[HSE06 on r2SCAN geometries] amorphous GaZnO_x (Ga/Zn = 2/1), Ga atom (bonded to 4 O; 3.17 Å from the defect) at an O vacancy holding one H (charge -1; as H on metal; the missing O was bonded to 2 Ga and 1 Zn; nearest metals Zn at 1.8 Å, Ga at 1.8 Å, Ga at 2.4 Å, Ga at 3.0 Å and Ga at 3.2 Å) (remark: such values missed their lab check; a learned potential made the glass; it may ionize in a larger cell; metals trap two of the electrons): ⁷¹Ga quadrupolar coupling constant C_Q = 15.9 MHz
[LAK on r2SCAN geometries] amorphous InGaO_x (In/Ga = 1/5), Ga atom (bonded to 5 O; to 4 O without the defect; 3.91 Å from the defect) at interstitial H (charge -1; as a hydroxyl; nearest metals Ga at 2.5 Å, In at 2.7 Å, Ga at 2.7 Å, Ga at 2.9 Å and Ga at 2.9 Å) (remark: such values missed their lab check; a learned potential made the glass; metals trap two of the electrons, and in HSE06 such forms are almost never as stable as charge +1; the sign means little, as η is near 1): ⁷¹Ga quadrupolar coupling constant C_Q = -18.0 MHz